Computed values

| crystal | case | method | remark | result |
|---|---|---|---|---|
| gas-phase reaction GeH3(NEtMe) → GeH2 + HNEtMe | - | ωB97M(2)//PBE0-D3(BJ) | not checked against measurements | activation enthalpy at 298 K (one step) 218.3 kJ/mol |
| the gas-phase reaction HfCpCl3 + cyclo[NHSiH2NHSiH2] → Hf(cyclo[NSiH2NHSiH2])Cl3 + CpH | second reactant: a molecular model of a silazane ring of two Si; surface modeled: silicon nitride | r2SCAN-D4//ωB97X-D3(BJ) | not checked against measurements; a structure keeps a stray imaginary mode | activation enthalpy at 298 K (from separated reactants, singlet path) 91.4 kJ/mol |
| gas-phase reaction SnF4 + NH3 → SnF3(NH2) + HF | - | CCSD(T)//PBE0-D3(BJ) | not checked against measurements; the saddle lies below the separated products; the reactants first form a complex; the barrier from the reactants' complex may be much higher | activation enthalpy at 298 K (one step, from separated reactants) -4.6 kJ/mol |
| gas-phase reaction Ru(chd)(CO)2 + Si(NH2)4 → RuH(NHSi(NH2)3)(chd)(CO)2 | second reactant: a molecular model of an amino group; surface modeled: silicon nitride; chd: 1,3-cyclohexadiene | ωB97M-V//ωB97X-D3(BJ) | not checked against measurements | activation enthalpy at 298 K (from separated reactants, singlet path) 75.7 kJ/mol |
| gas-phase reaction Si(CH3)3(OCH3) + Si(O)(OSiH3)3 → Si(CH2)(CH3)2(OCH3) + Si(OH)(OSiH3)3 | second reactant: a molecular model of a non-bridging oxygen, which is an Si-O radical; surface modeled: silica | ωB97M-V//ωB97X-D3(BJ) | not checked against measurements | activation enthalpy at 298 K (from separated reactants, doublet path) -25.3 kJ/mol |
| gas-phase reaction SiH3(NiPr2) → SiH4 + iPrN=CMe2 | - | CCSD(T)//PBE0-D3(BJ) | not checked against measurements | activation enthalpy at 298 K (one step) 296.6 kJ/mol |
| NbCl₅ + SiH₂Cl₂ → NbHCl₄ + SiHCl₃ (gas-phase ligand exchange) | - | CCSD(T)//ωB97X-D3(BJ) | not checked against measurements; its basis overbinds saddles with such heavy atoms, so the barrier is probably too low | activation enthalpy at 298 K (from separated reactants, singlet path) 64.5 kJ/mol |
| gas-phase reaction SbH2(NH2) → SbH + NH3 | - | CCSD(T)//PBE0-D3(BJ) | not checked against measurements; the products need a change of spin | activation enthalpy at 298 K (one step) 186.8 kJ/mol |
| formation of Ga(CH₂)(CH₃)₂ and H₂O from Ga(CH₃)₃ and OH via gas-phase abstraction | - | CCSD(T)//ωB97X-D3(BJ) | the same calculation in ωB97M-V missed its lab check on activation energies; its basis overbinds saddles with such heavy atoms, so the barrier is probably too low | activation enthalpy at 298 K (from separated reactants, doublet path) -55.8 kJ/mol |
| the gas-phase reaction GeH3(OtBu) → GeH2 + tBuOH | - | ωB97M-V//PBE0-D3(BJ) | not checked against measurements | activation enthalpy at 298 K (one step) 231.6 kJ/mol; Gibbs energy of activation at 298 K and 1 bar (one step) 231 kJ/mol; Gibbs energy of activation at 500 K and 1 bar (one step) 231 kJ/mol; Gibbs energy of activation at 700 K and 1 bar (one step) 230 kJ/mol |
| the gas-phase reaction SeMe2 + H2O → SeMe(OH) + CH4 | - | ωB97M(2)//PBE0-D3(BJ) | not checked against measurements; the barrier from the reactants' complex may be much higher | activation enthalpy at 298 K (one step, from separated reactants) 354.5 kJ/mol |
| gas-phase reaction MoCpMe(CO)3 + H2 → MoCpH(CO)3 + CH4 | - | CCSD(T)//PBE0-D3(BJ) | not checked against measurements; oxidative addition wasn't searched | activation enthalpy at 298 K (one step, from separated reactants) 201.8 kJ/mol |
| gas-phase reaction Sr(C5Me5)2 + H2O → Sr(C5Me5)(OH) + C5Me5H | - | r2SCAN-D4//PBE0-D3(BJ) | not checked against measurements; the saddle lies below the separated products; the reactants first form a complex; the barrier from the reactants' complex may be much higher | activation enthalpy at 298 K (one step, from separated reactants) -26.3 kJ/mol |
| gas-phase reaction MoOF4 + Si(NH2)(OSiH3)3 → Mo(NHSi(OSiH3)3)(OH)F4 | second reactant: a molecular model of an amino group on oxide; surface modeled: silicon oxynitride | r2SCAN-D4//ωB97X-D3(BJ) | not checked against measurements | activation enthalpy at 298 K (from separated reactants, singlet path) 110.3 kJ/mol |
| gas-phase reaction Ga(NMe2) → GaH + MeN=CH2 | - | PBE0-D3(BJ) | not checked against measurements; the saddle lies below the separated products | activation enthalpy at 298 K (one step) 151.6 kJ/mol; activation entropy at 298 K and 1 bar (one step) 13 J/(mol K) |
| the gas-phase reaction SiMe3(OEt) + NH3 → SiMe3(NH2) + EtOH | - | ωB97M(2)//PBE0-D3(BJ) | not checked against measurements; the barrier from the reactants' complex may be much higher | activation enthalpy at 298 K (one step, from separated reactants) 146.6 kJ/mol |
| gas-phase protolysis Rh(acac)(cod) + HCOOH → Rh(HCOO)(cod) + Hacac | Hacac: acetylacetone (enol), acac: acetylacetonate, cod: 1,5-cyclooctadiene | PBE0-D3(BJ)//ωB97X-D3(BJ) | the same calculation in ωB97M-V missed its lab check on activation energies; the saddle lies below the separated products | activation enthalpy at 298 K (from separated reactants, singlet path) -16.4 kJ/mol |
| gas-phase reaction ZrCp2Me2 + H2O → ZrCp2Me(OH) + CH4 | - | PBE0-D3(BJ) | not checked against measurements; the barrier from the reactants' complex may be much higher | activation enthalpy at 298 K (one step, from separated reactants) 17.8 kJ/mol; activation entropy at 298 K and 1 bar (one step, from separated reactants) -169 J/(mol K) |
| the gas-phase oxidative addition CuI + HCl → CuHClI | - | PW6B95-D3(BJ)//ωB97X-D3(BJ) | the same calculation in ωB97M-V missed its lab check on activation energies | activation enthalpy at 298 K (from separated reactants, triplet path) 229.4 kJ/mol |
| gas-phase reaction IrHCl2 → IrCl + HCl | - | CCSD(T)//PBE0-D3(BJ) | not checked against measurements; the saddle lies below the separated products; the program warned about an electronic state | activation enthalpy at 298 K (one step) 116.3 kJ/mol |
| gas-phase reaction Sc(NMe2)3 + H2O → Sc(NMe2)2(OH) + HNMe2 | - | CCSD(T)//ωB97M-V | not checked against measurements; the saddle lies below the separated products; the reactants first form a complex; the barrier from the reactants' complex may be much higher | activation enthalpy at 298 K (one step, from separated reactants) -90.8 kJ/mol |
| the gas-phase reaction HCOOH → CO2 + H2 | - | PBE0-D3(BJ) | the same calculation in ωB97M-V missed its lab check on main-group barriers | activation enthalpy at 298 K (one step) 274.1 kJ/mol; activation entropy at 298 K and 1 bar (one step) -1 J/(mol K) |
| TiF₄ + Zn(C₂H₅)₂ → Ti(C₂H₅)F₃ + Zn(C₂H₅)F (gas-phase ligand exchange) | - | PW6B95-D3(BJ)//ωB97X-D3(BJ) | not checked against measurements; the saddle lies below the separated products | activation enthalpy at 298 K (from separated reactants, singlet path) 10.4 kJ/mol |
| gas-phase reaction ZnH(NEt2) → ZnH2 + EtN=CHMe | - | r2SCAN-D4//PBE0-D3(BJ) | not checked against measurements | activation enthalpy at 298 K (one step) 152.5 kJ/mol |